Relaxed structures from a DFT study of the reaction N-H* + BMe3 → N-BMe2* + CH4 (first ligand exchange) on β-Si3N4(0001) with 6.0 NH2 and 6.0 NH per nm²

They can include metastable forms, forms that only their symmetry keeps from distorting, and reference structures, such as a clean host or a free molecule. Many lattices were held, and may come from another functional. Learned potentials proposed many of the starting structures, and made any amorphous part.

A slab (1 B, 2 C, 50 H, 69 N and 45 Si atoms), relaxed in r2SCAN+rVV10 with the first 60 atoms held:
167
Lattice="13.1581 0 0 -6.5791 11.3953 0 0 0 27.5" pbc="T T F"
H 10.907 0.976 6
H 6.859 1.361 6
H 1.971 1.461 6
H 4.328 4.775 6
H 0.28 5.159 6
H 8.55 5.26 6
H -2.251 8.573 6
H 6.859 8.958 6
H 1.971 9.058 6
H 4.546 1.866 6.36
H -0.657 2.727 6.36
H 9.269 3.005 6.359
H -2.033 5.664 6.36
H 5.922 6.525 6.36
H 2.689 6.803 6.359
H 4.546 9.463 6.36
H -0.657 10.323 6.36
H -3.89 10.602 6.359
N 8.772 0 7.197
Si 10.487 0.212 7.197
Si 7.731 1.379 7.197
Si 1.52 2.207 7.197
N -0.203 2.392 7.197
N 4.609 2.426 7.197
N 8.752 2.779 7.197
N 2.193 3.798 7.197
Si 3.908 4.011 7.197
Si 1.152 5.177 7.197
Si 8.099 6.006 7.197
N -1.97 6.225 7.197
N 6.376 6.191 7.197
N 2.173 6.577 7.197
N -4.386 7.597 7.197
Si -2.672 7.809 7.197
Si 7.731 8.975 7.197
Si 1.52 9.804 7.197
N -0.203 9.989 7.197
N 4.609 10.023 7.197
N -4.406 10.375 7.197
N 4.386 0 8.649
N 10.985 1.02 8.649
N 1.97 1.372 8.649
N 6.783 1.406 8.649
Si 5.059 1.591 8.649
Si -1.152 2.42 8.649
Si 9.251 3.586 8.649
N -2.193 3.799 8.649
N 4.406 4.818 8.649
N 0.203 5.205 8.649
N 8.549 5.171 8.649
Si -1.52 5.389 8.649
Si 5.427 6.218 8.649
Si 2.672 7.384 8.649
N 4.386 7.597 8.649
N -2.173 8.617 8.649
N 1.97 8.969 8.649
N 6.782 9.003 8.649
Si 5.059 9.188 8.649
Si -1.152 10.017 8.649
Si -3.908 11.183 8.649
Si 10.493 0.2 10.102
Si 7.739 1.389 10.102
Si 1.505 2.208 10.101
N -0.219 2.391 10.094
N 4.616 2.413 10.092
N 8.761 2.791 10.094
N 2.193 3.799 10.131
Si 3.914 3.998 10.1
Si 1.159 5.189 10.101
Si 8.086 6.006 10.101
N -1.961 6.212 10.094
N 6.361 6.19 10.093
N 2.18 6.592 10.092
N -4.386 7.597 10.132
Si -2.664 7.798 10.102
Si 7.739 8.987 10.101
Si 1.505 9.801 10.107
N -0.219 9.988 10.094
N 4.616 10.009 10.095
N -4.4 10.389 10.093
N 2.193 11.393 10.135
N 4.383 0.002 11.639
N 10.993 0.999 11.557
N 1.948 1.374 11.555
N 6.795 1.424 11.554
Si 5.075 1.586 11.553
Si -1.163 2.408 11.555
Si 9.247 3.601 11.555
N -2.193 3.798 11.645
N 4.415 4.798 11.554
N 0.216 5.222 11.555
N 8.531 5.174 11.555
Si -1.506 5.385 11.555
Si 5.419 6.204 11.554
Si 2.671 7.399 11.55
N 4.388 7.596 11.645
N -2.166 8.6 11.556
N 1.942 8.969 11.572
N 6.795 9.018 11.556
Si 5.076 9.183 11.553
Si -1.167 10.009 11.554
Si -3.913 11.199 11.554
N -0.156 2.429 12.935
N 4.558 2.446 12.934
N 8.756 2.725 12.936
N 6.424 6.222 12.935
N -2.019 6.25 12.935
N 2.208 6.495 12.929
N -0.167 10.039 12.936
N 4.551 10.046 12.933
N -4.402 10.321 12.936
Si 10.474 0.23 13.022
Si 7.718 1.369 13.022
Si 1.537 2.206 13.018
Si 3.899 4.018 13.015
Si 1.146 5.152 13.014
Si 8.119 6.007 13.019
Si -2.68 7.825 13.02
Si 7.726 8.96 13.017
Si 1.522 9.825 13.032
N 8.77 0.007 13.181
N 2.195 3.793 13.18
N -4.385 7.598 13.182
H 4.135 1.813 13.614
H 9.513 2.678 13.62
H -0.492 3.113 13.615
H -2.436 5.617 13.62
H 3 6.381 13.568
H 6.084 6.902 13.617
H 4.208 9.409 13.647
H -3.64 10.271 13.616
H -0.513 10.716 13.618
H 1.866 7.893 14.167
N 10.937 1.129 14.418
N 6.707 1.307 14.416
N 2.098 1.371 14.422
N 4.339 4.932 14.413
N 0.144 5.1 14.419
N 8.679 5.174 14.423
N -2.235 8.726 14.425
N 1.938 8.88 14.427
N 6.721 8.899 14.425
H 1.795 0.415 14.548
H 11.917 1.361 14.51
H 6.032 2.05 14.535
H 5.318 5.146 14.545
H -0.52 5.853 14.539
H 8.372 4.219 14.557
H -1.253 8.931 14.556
H 6.091 9.677 14.574
H 10.543 0.807 15.292
H 7.164 1.068 15.286
H 2.029 1.9 15.282
H 3.903 4.633 15.276
H 0.644 4.914 15.279
H 8.624 5.706 15.282
H -2.66 8.399 15.282
H 7.221 8.671 15.275
B 2.186 9.078 15.801
H 2.192 11.332 15.778
H 2.304 6.855 16.193
C 2.216 10.502 16.486
C 2.437 7.808 16.714
H 3.464 7.827 17.104
H 1.341 10.599 17.144
H 3.085 10.621 17.144
H 1.79 7.81 17.6

A slab (1 B, 2 C, 50 H, 69 N and 45 Si atoms), relaxed in r2SCAN+rVV10 with the first 60 atoms held:
167
Lattice="13.1581 0 0 -6.5791 11.3953 0 0 0 27.5" pbc="T T F"
H 10.907 0.976 6
H 6.859 1.361 6
H 1.971 1.461 6
H 4.328 4.775 6
H 0.28 5.159 6
H 8.55 5.26 6
H -2.251 8.573 6
H 6.859 8.958 6
H 1.971 9.058 6
H 4.546 1.866 6.36
H -0.657 2.727 6.36
H 9.269 3.005 6.359
H -2.033 5.664 6.36
H 5.922 6.525 6.36
H 2.689 6.803 6.359
H 4.546 9.463 6.36
H -0.657 10.323 6.36
H -3.89 10.602 6.359
N 8.772 0 7.197
Si 10.487 0.212 7.197
Si 7.731 1.379 7.197
Si 1.52 2.207 7.197
N -0.203 2.392 7.197
N 4.609 2.426 7.197
N 8.752 2.779 7.197
N 2.193 3.798 7.197
Si 3.908 4.011 7.197
Si 1.152 5.177 7.197
Si 8.099 6.006 7.197
N -1.97 6.225 7.197
N 6.376 6.191 7.197
N 2.173 6.577 7.197
N -4.386 7.597 7.197
Si -2.672 7.809 7.197
Si 7.731 8.975 7.197
Si 1.52 9.804 7.197
N -0.203 9.989 7.197
N 4.609 10.023 7.197
N -4.406 10.375 7.197
N 4.386 0 8.649
N 10.985 1.02 8.649
N 1.97 1.372 8.649
N 6.783 1.406 8.649
Si 5.059 1.591 8.649
Si -1.152 2.42 8.649
Si 9.251 3.586 8.649
N -2.193 3.799 8.649
N 4.406 4.818 8.649
N 0.203 5.205 8.649
N 8.549 5.171 8.649
Si -1.52 5.389 8.649
Si 5.427 6.218 8.649
Si 2.672 7.384 8.649
N 4.386 7.597 8.649
N -2.173 8.617 8.649
N 1.97 8.969 8.649
N 6.782 9.003 8.649
Si 5.059 9.188 8.649
Si -1.152 10.017 8.649
Si -3.908 11.183 8.649
Si 10.492 0.2 10.102
Si 7.739 1.389 10.102
Si 1.505 2.208 10.101
N -0.219 2.392 10.094
N 4.616 2.413 10.093
N 8.761 2.791 10.094
N 2.193 3.799 10.132
Si 3.914 3.997 10.1
Si 1.159 5.189 10.101
Si 8.086 6.006 10.101
N -1.961 6.212 10.094
N 6.361 6.19 10.093
N 2.18 6.592 10.092
N -4.386 7.597 10.132
Si -2.664 7.798 10.102
Si 7.739 8.987 10.101
Si 1.505 9.801 10.107
N -0.219 9.987 10.095
N 4.616 10.009 10.095
N -4.4 10.389 10.093
N 2.193 11.393 10.134
N 4.383 0.001 11.64
N 10.993 1 11.556
N 1.949 1.374 11.555
N 6.794 1.424 11.554
Si 5.075 1.586 11.553
Si -1.163 2.408 11.555
Si 9.246 3.601 11.555
N -2.193 3.798 11.645
N 4.415 4.798 11.554
N 0.215 5.223 11.555
N 8.531 5.174 11.555
Si -1.506 5.386 11.555
Si 5.419 6.204 11.554
Si 2.671 7.4 11.55
N 4.389 7.596 11.645
N -2.167 8.599 11.556
N 1.943 8.969 11.572
N 6.795 9.018 11.555
Si 5.076 9.183 11.553
Si -1.166 10.008 11.554
Si -3.913 11.199 11.554
N -0.155 2.429 12.934
N 4.558 2.446 12.934
N 8.755 2.725 12.936
N 6.424 6.22 12.936
N -2.019 6.251 12.936
N 2.208 6.495 12.928
N -0.167 10.036 12.937
N 4.553 10.048 12.932
N -4.403 10.322 12.936
Si 10.474 0.231 13.022
Si 7.718 1.369 13.021
Si 1.537 2.206 13.018
Si 3.899 4.018 13.014
Si 1.146 5.152 13.014
Si 8.119 6.007 13.019
Si -2.681 7.825 13.02
Si 7.725 8.96 13.017
Si 1.523 9.824 13.033
N 8.77 0.007 13.181
N 2.196 3.793 13.18
N -4.387 7.597 13.182
H 4.134 1.813 13.614
H 9.513 2.676 13.619
H -0.492 3.112 13.615
H -2.437 5.618 13.62
H 2.999 6.382 13.569
H 6.083 6.899 13.618
H 4.207 9.411 13.644
H -3.642 10.272 13.616
H -0.514 10.711 13.62
H 1.869 7.895 14.168
N 10.935 1.132 14.416
N 6.707 1.306 14.416
N 2.098 1.372 14.423
N 4.34 4.929 14.416
N 0.147 5.102 14.421
N 8.679 5.174 14.423
N -2.241 8.728 14.424
N 1.948 8.884 14.426
N 6.719 8.898 14.425
H 1.795 0.416 14.549
H 11.915 1.363 14.511
H 6.03 2.048 14.534
H 5.321 5.135 14.55
H -0.52 5.854 14.538
H 8.374 4.219 14.557
H -1.26 8.931 14.565
H 6.09 9.676 14.574
H 10.537 0.814 15.289
H 7.163 1.07 15.286
H 2.028 1.901 15.282
H 3.903 4.62 15.275
H 0.653 4.925 15.279
H 8.624 5.705 15.282
H -2.681 8.413 15.279
H 7.216 8.666 15.275
B 2.253 9.08 15.79
H 2.172 11.338 15.797
H 3.263 7.138 16.196
C 2.321 10.499 16.478
C 2.517 7.787 16.672
H 1.604 7.184 16.753
H 3.274 10.634 17.006
H 1.555 10.552 17.262
H 2.855 8.003 17.689

A slab (1 B, 2 C, 50 H, 69 N and 45 Si atoms), relaxed in r2SCAN+rVV10 with the first 60 atoms held:
167
Lattice="13.1581 0 0 -6.5791 11.3953 0 0 0 27.5" pbc="T T F"
H 10.907 0.976 6
H 6.859 1.361 6
H 1.971 1.461 6
H 4.328 4.775 6
H 0.28 5.159 6
H 8.55 5.26 6
H -2.251 8.573 6
H 6.859 8.958 6
H 1.971 9.058 6
H 4.546 1.866 6.36
H -0.657 2.727 6.36
H 9.268 3.005 6.359
H -2.033 5.664 6.36
H 5.922 6.525 6.36
H 2.69 6.803 6.359
H 4.546 9.463 6.36
H -0.657 10.323 6.36
H -3.89 10.602 6.359
N 8.772 0 7.197
Si 10.487 0.212 7.197
Si 7.731 1.378 7.197
Si 1.52 2.207 7.197
N -0.203 2.392 7.197
N 4.609 2.426 7.197
N 8.752 2.779 7.197
N 2.193 3.798 7.197
Si 3.908 4.011 7.197
Si 1.152 5.177 7.197
Si 8.099 6.006 7.197
N -1.97 6.225 7.197
N 6.376 6.19 7.197
N 2.173 6.577 7.197
N -4.386 7.597 7.197
Si -2.672 7.809 7.197
Si 7.731 8.975 7.197
Si 1.52 9.804 7.197
N -0.203 9.989 7.197
N 4.609 10.023 7.197
N -4.406 10.375 7.197
N 4.386 0 8.649
N 10.985 1.02 8.649
N 1.97 1.372 8.649
N 6.782 1.406 8.649
Si 5.059 1.591 8.649
Si -1.152 2.42 8.649
Si 9.251 3.586 8.649
N -2.193 3.798 8.649
N 4.406 4.818 8.649
N 0.203 5.205 8.649
N 8.549 5.171 8.649
Si -1.52 5.39 8.649
Si 5.427 6.218 8.649
Si 2.672 7.384 8.649
N 4.386 7.597 8.649
N -2.173 8.617 8.649
N 1.97 8.969 8.649
N 6.782 9.003 8.649
Si 5.059 9.188 8.649
Si -1.152 10.017 8.649
Si -3.908 11.183 8.649
Si 10.492 0.2 10.102
Si 7.738 1.39 10.102
Si 1.505 2.208 10.102
N -0.22 2.391 10.094
N 4.616 2.413 10.093
N 8.761 2.791 10.094
N 2.193 3.799 10.132
Si 3.914 3.997 10.101
Si 1.158 5.189 10.101
Si 8.086 6.007 10.102
N -1.962 6.212 10.094
N 6.361 6.19 10.094
N 2.181 6.592 10.092
N -4.386 7.597 10.133
Si -2.664 7.798 10.102
Si 7.738 8.987 10.101
Si 1.505 9.802 10.107
N -0.219 9.988 10.094
N 4.616 10.009 10.095
N -4.4 10.389 10.093
N 2.193 11.393 10.135
N 4.382 0.002 11.64
N 10.993 0.999 11.557
N 1.949 1.375 11.555
N 6.795 1.424 11.555
Si 5.076 1.586 11.554
Si -1.163 2.408 11.556
Si 9.246 3.601 11.556
N -2.193 3.798 11.646
N 4.415 4.798 11.555
N 0.215 5.222 11.555
N 8.531 5.175 11.555
Si -1.506 5.386 11.556
Si 5.419 6.204 11.555
Si 2.67 7.399 11.551
N 4.388 7.596 11.646
N -2.167 8.6 11.556
N 1.943 8.97 11.571
N 6.795 9.018 11.556
Si 5.076 9.182 11.554
Si -1.167 10.009 11.553
Si -3.914 11.199 11.554
N -0.155 2.428 12.935
N 4.56 2.447 12.935
N 8.755 2.726 12.937
N 6.424 6.221 12.936
N -2.019 6.251 12.936
N 2.205 6.495 12.928
N -0.167 10.039 12.934
N 4.552 10.047 12.933
N -4.403 10.322 12.937
Si 10.475 0.23 13.023
Si 7.719 1.369 13.023
Si 1.537 2.205 13.019
Si 3.9 4.018 13.015
Si 1.146 5.151 13.014
Si 8.118 6.007 13.019
Si -2.68 7.825 13.02
Si 7.726 8.961 13.018
Si 1.522 9.826 13.031
N 8.771 0.007 13.183
N 2.196 3.793 13.18
N -4.386 7.598 13.183
H 4.139 1.813 13.616
H 9.511 2.68 13.622
H -0.493 3.111 13.615
H -2.434 5.618 13.621
H 2.995 6.387 13.571
H 6.082 6.898 13.618
H 4.214 9.41 13.65
H -3.642 10.274 13.617
H -0.515 10.713 13.618
H 1.829 7.893 14.169
N 10.937 1.129 14.418
N 6.71 1.305 14.419
N 2.098 1.373 14.424
N 4.338 4.93 14.416
N 0.146 5.099 14.42
N 8.678 5.176 14.425
N -2.235 8.725 14.425
N 1.927 8.878 14.428
N 6.722 8.899 14.427
H 11.917 1.358 14.516
H 6.038 2.049 14.546
H -0.516 5.854 14.546
H 1.792 0.418 14.556
H 8.368 4.223 14.562
H 5.318 5.14 14.554
H -1.252 8.926 14.56
H 6.097 9.679 14.582
H 10.537 0.811 15.291
H 7.17 1.059 15.286
H 2.039 1.905 15.282
H 3.894 4.635 15.275
H 0.643 4.902 15.278
H 8.623 5.711 15.282
H -2.665 8.401 15.282
H 7.222 8.662 15.275
B 2.197 9.066 15.798
H 2.2 11.321 15.789
H 2.241 6.839 16.183
C 2.302 10.487 16.484
C 2.402 7.786 16.71
H 3.25 10.596 17.026
H 3.424 7.768 17.111
H 1.522 10.585 17.25
H 1.745 7.807 17.587

A slab (1 B, 2 C, 50 H, 69 N and 45 Si atoms), relaxed in r2SCAN+rVV10 with the first 60 atoms held:
167
Lattice="13.1581 0 0 -6.5791 11.3953 0 0 0 27.5" pbc="T T F"
H 10.907 0.976 6
H 6.859 1.361 6
H 1.971 1.461 6
H 4.328 4.775 6
H 0.28 5.159 6
H 8.55 5.26 6
H -2.251 8.573 6
H 6.859 8.958 6
H 1.971 9.058 6
H 4.546 1.866 6.36
H -0.657 2.727 6.36
H 9.269 3.005 6.359
H -2.033 5.664 6.36
H 5.922 6.525 6.36
H 2.689 6.803 6.359
H 4.546 9.463 6.36
H -0.657 10.323 6.36
H -3.89 10.602 6.359
N 8.772 0 7.197
Si 10.487 0.212 7.197
Si 7.731 1.379 7.197
Si 1.52 2.207 7.197
N -0.203 2.392 7.197
N 4.609 2.426 7.197
N 8.752 2.779 7.197
N 2.193 3.798 7.197
Si 3.908 4.011 7.197
Si 1.152 5.177 7.197
Si 8.099 6.006 7.197
N -1.97 6.225 7.197
N 6.376 6.191 7.197
N 2.173 6.577 7.197
N -4.386 7.597 7.197
Si -2.672 7.809 7.197
Si 7.731 8.975 7.197
Si 1.52 9.804 7.197
N -0.203 9.989 7.197
N 4.609 10.023 7.197
N -4.406 10.375 7.197
N 4.386 0 8.649
N 10.985 1.02 8.649
N 1.97 1.372 8.649
N 6.783 1.406 8.649
Si 5.059 1.591 8.649
Si -1.152 2.42 8.649
Si 9.251 3.586 8.649
N -2.193 3.799 8.649
N 4.406 4.818 8.649
N 0.203 5.205 8.649
N 8.549 5.171 8.649
Si -1.52 5.389 8.649
Si 5.427 6.218 8.649
Si 2.672 7.384 8.649
N 4.386 7.597 8.649
N -2.173 8.617 8.649
N 1.97 8.969 8.649
N 6.782 9.003 8.649
Si 5.059 9.188 8.649
Si -1.152 10.017 8.649
Si -3.908 11.183 8.649
Si 10.493 0.2 10.102
Si 7.739 1.39 10.102
Si 1.505 2.208 10.101
N -0.22 2.391 10.094
N 4.616 2.413 10.092
N 8.761 2.791 10.094
N 2.193 3.799 10.132
Si 3.914 3.998 10.1
Si 1.159 5.189 10.101
Si 8.087 6.007 10.101
N -1.962 6.212 10.094
N 6.362 6.19 10.093
N 2.181 6.591 10.092
N -4.385 7.597 10.132
Si -2.664 7.798 10.102
Si 7.739 8.987 10.101
Si 1.505 9.801 10.107
N -0.219 9.988 10.094
N 4.616 10.009 10.095
N -4.4 10.389 10.093
N 2.193 11.393 10.134
Si 2.672 7.399 11.55
N 4.382 0.002 11.639
N 10.993 0.999 11.558
N 1.948 1.375 11.555
N 6.795 1.425 11.554
Si 5.076 1.586 11.552
Si -1.163 2.408 11.556
Si 9.247 3.601 11.555
N -2.193 3.798 11.645
N 4.416 4.798 11.554
N 0.216 5.222 11.555
N 8.531 5.174 11.555
Si -1.505 5.385 11.555
Si 5.42 6.204 11.554
N 4.389 7.596 11.644
N -2.167 8.6 11.556
N 1.942 8.968 11.571
N 6.795 9.018 11.556
Si 5.076 9.183 11.553
Si -1.167 10.009 11.553
Si -3.914 11.199 11.554
N -0.156 2.429 12.935
N 4.559 2.447 12.934
N 8.755 2.726 12.936
N -2.019 6.25 12.935
N 6.424 6.222 12.935
N 2.21 6.495 12.928
N -0.168 10.041 12.934
N 4.55 10.046 12.933
N -4.402 10.322 12.937
Si 10.473 0.229 13.022
Si 7.718 1.37 13.021
Si 1.537 2.206 13.019
Si 3.9 4.018 13.014
Si 1.147 5.152 13.014
Si 8.119 6.007 13.019
Si -2.679 7.824 13.02
Si 7.727 8.96 13.018
Si 1.521 9.825 13.031
N 8.77 0.006 13.181
N 2.196 3.793 13.18
N -4.385 7.598 13.183
H 4.139 1.813 13.615
H 9.511 2.679 13.621
H -0.492 3.113 13.615
H -2.435 5.617 13.62
H 3.002 6.379 13.566
H 6.085 6.902 13.616
H 4.207 9.409 13.648
H -3.642 10.274 13.617
H -0.514 10.719 13.615
H 1.871 7.893 14.167
N 10.936 1.127 14.419
N 6.709 1.306 14.417
N 2.098 1.373 14.424
N 4.339 4.931 14.414
N 0.146 5.102 14.419
N 8.678 5.174 14.424
N -2.231 8.725 14.424
N 1.934 8.881 14.427
N 6.721 8.898 14.425
H 11.917 1.359 14.51
H 6.039 2.051 14.545
H 5.319 5.145 14.546
H -0.516 5.857 14.539
H -1.248 8.931 14.548
H 1.792 0.419 14.555
H 8.37 4.221 14.559
H 6.091 9.675 14.575
H 10.544 0.806 15.294
H 7.165 1.052 15.282
H 2.034 1.906 15.281
H 3.903 4.631 15.275
H 0.648 4.919 15.279
H 8.625 5.708 15.282
H -2.649 8.398 15.285
H 7.219 8.665 15.275
B 2.138 9.079 15.808
H 2.198 11.331 15.792
H 2.301 6.858 16.197
C 2.119 10.502 16.497
C 2.369 7.812 16.73
H 1.166 10.615 17.032
H 3.36 7.86 17.199
H 2.897 10.605 17.262
H 1.655 7.791 17.563
